Calculated properties

When S/Ge(100), coverage 1.6 S nm⁻², adsorbed on the clean p(2×2) buckled-dimer reconstruction (1.28 nm² supercell) is calculated with HSE06//r²SCAN+rVV10 (remark: a rebuilt layer, which a real surface needn't reach; r2SCAN+rVV10 missed its lab check on level shifts), the change in the vacuum level from the unmodified surface, with potentials aligned deep in the slab is 0.11 eV. When diamond(111), with one H on each top C atom, after adsorbing 1.1 O per nm² (0.88 nm² supercell) is calculated with HSE06//r²SCAN+rVV10 (remark: r2SCAN+rVV10 missed its lab check on level shifts), the change in the vacuum level from the unmodified surface, with potentials aligned deep in the slab is 0.15 eV.